DFT results

Ag migration by the vacancy mechanism in OsAl in Pm-3m (on Os's site, paired with a vacancy of Os) was studied in r²SCAN, where its Bader atomic charge of silver in the transition-state configuration equals -0.88 e, its μ(Ag) at the transition state equals 0 Bohr magnetons, its defect relaxation volume in the saddle-point configuration equals 5.9 Å³, its shortest Ag-Al interatomic distance at the saddle point equals 2.67 Å and its shortest Ag-Os interatomic distance at the saddle point equals 2.92 Å.
Ag(i) diffusion in tetragonal Nb4N3 in I4/mmm, No. 139 was studied in r²SCAN, where its Bader charge on Ag in the most stable configuration equals -0.86 e, its m_Ag, lowest-energy state equals 0 Bohr magnetons, its relaxation volume Ω_rel of the lowest-energy state equals 16.6 Å³, its shortest Ag–Nb interatomic distance in the most stable configuration equals 2.44 Å and its shortest Ag–N interatomic distance in the most stable configuration equals 3.08 Å.
Within r²SCAN, Ag diffusing by the vacancy mechanism in hexagonal tantalum diboride in P6/mmm, No. 191 (replacing tantalum, with a tantalum-site vacancy as its partner) is found to have a Bader charge on Ag in the most stable configuration of 0.21 e, a m_Ag, lowest-energy state of 0 Bohr magnetons, a relaxation volume Ω_rel of the lowest-energy state of 0.3 Å³ and a shortest Ag–B interatomic distance in the most stable configuration of 2.16 Å.
In(Cd)-Ag(Cd) in cubic cadmium telluride (charge 0, atom: Ag with 4 Te at 2.78 to 2.82 Å, part of the defect) was studied in r²SCAN, where its net Bader charge on Ag in the ground state equals 0.14 e.
interstitial Ag in amorphous La2O3 (charge +1 e, most stable site in each amorphous cell, cell-averaged) was studied in r²SCAN (remark: a learned potential made the glass), where its atoms-in-molecules (AIM) charge on Ag equals 0.45 e and its total spin moment of the cell equals 0.0 Bohr magnetons.
Within r²SCAN, Ag diffusing by the vacancy mechanism in hexagonal molybdenum monocarbide in P-6m2, No. 187 (replacing carbon, with a carbon-site vacancy as its partner) is found to have a Bader charge on Ag in the most stable configuration of -0.32 e, a m_Ag, lowest-energy state of 0 Bohr magnetons, a relaxation volume Ω_rel of the lowest-energy state of 12.8 Å³, a shortest Ag–Mo interatomic distance in the most stable configuration of 2.39 Å and a shortest Ag–C interatomic distance in the most stable configuration of 2.45 Å.
Within r²SCAN, Ag migration by the interstitial mechanism in RuSi in Pm-3m is found to have a Bader atomic charge of silver in the transition-state configuration of -0.69 e, a μ(Ag) at the transition state of 0 Bohr magnetons, a defect relaxation volume in the saddle-point configuration of 32.4 Å³, a shortest Ag-Si interatomic distance at the saddle point of 2.20 Å and a shortest Ag-Ru interatomic distance at the saddle point of 2.41 Å.
one additional Ag atom in normal-density a-SiO2 (bond-switching model) (net charge +1, mean of the cells) was studied in r²SCAN (remark: the glass is a bond-switching model), where its Bader charge of silver (Ag) at the beginning of the diffusion hop equals 0.77 e, its total magnetisation at the starting point of the migration path equals 0.0 Bohr magnetons, its shortest interatomic distance to Ag in the initial state of migration equals 2.40 Å and its elastic strain energy of the glass network at the start of migration equals 0.34 eV.
Ag-for-Ta substitution in amorphous Ta39Al14N47 (averaged over the different sites) was studied in r²SCAN (remark: a learned potential made the glass), where its atoms-in-molecules (AIM) charge on Ag equals -0.07 e, its atoms-in-molecules (AIM) volume of Ag equals 17.2 Å³, its local magnetic moment of Ag equals 0 Bohr magnetons and its dNN of Ag equals 2.24 Å.